Task: estimate the rSCAN result for Ba2NiF6 (P-3m1).
Answer: largest atomic spin magnetic moment 1.741 Bohr magnetons
Experimentally, Ba2NiF6 (tetragonal, I4/mmm) has an ordered moment of 1.9 μB (for Ni, 4.2 K).

Task: estimate the LAK result for TaNi6Cd (P4/mmm) (-1% biaxial strain in the (001) plane).
Answer: electronic density of states near the Fermi level (within about 0.2 eV) 0.885 states/eV per atom, E_strain 2.070 meV atom⁻¹ and average in-plane stress (σ_xx + σ_yy)/2 (tensile > 0) -1.875 GPa

Task: estimate the rev-vdW-DF2 result for LaFI2 (R3m).
Answer: wavenumber of the lowest-lying optical phonon at the Brillouin zone centre (negative if imaginary) 67.14 cm^-1

Task: estimate the r²SCAN result for B4AlP3As2 (Imm2).
Answer: volume 14.1 Å³ per atom